Formula & Space group & Functional & Formation energy from the elements [eV atom⁻¹] \\
\hline
BaYCu2O5 & P4/mmm & DFT-PBE & -1.89 \\
ScP2S4Cl & P4/mmm & DFT-PBEsol & -0.56 \\